Task: estimate the DFT (PBEsol) result for a W-for-Ti substitution (site 1 of 3) in tetragonal Ti<sub>5</sub>Co<sub>3</sub> (P4/mmm) (1 in every 20 substituted) (remark: doubtful).
Answer: net μ<sub>spin</sub> per cell 3.675 μB

Q: What does DFT-LDA give for a neutral Ti-on-Mg antisite in tetragonal MgAg<sub>2</sub>TiSe<sub>4</sub> (I-4) (32-atom host supercell) (remark: doubtful: the moment doesn't fit the electron count, so bands are partly filled on this k-mesh)?
A: The net μ<sub>spin</sub> per cell is 1.705 μB and the maximum local spin moment is 0.988 μB.

Task: estimate the r2SCAN meta-GGA result for a Cd-for-Ta substitution in orthorhombic lanthanum tantalate (1 in every 4 substituted).
Answer: net μ<sub>spin</sub> per cell 3 μB and maximum local spin moment 0.774 μB

Task: estimate the optB88-vdW result for an O-for-As substitution in cubic IrAsTe (P2<sub>1</sub>3) (1 in every 8 substituted) (remark: doubtful: the moment doesn't fit the electron count, so bands are partly filled on this k-mesh).
Answer: net μ<sub>spin</sub> per cell 0.554 μB and maximum local spin moment 0.105 μB